| crystal | case | theory | remark | energy relative to AcBbA BaAcB stacking [meV per unit cell] | perpendicular distance between facing atomic planes of neighbouring layers [Å] |
|---|---|---|---|---|---|
| bilayer of α-In2Se3-type In2Te3 (fourfold side down) on α-In2Se3-type In2Te3 (fourfold side up) in AcBbA AcCbA stacking | stacking listed bottom to top, anions in uppercase | DFT (LDA) | not checked against measurements | 101.33 | 4.080 |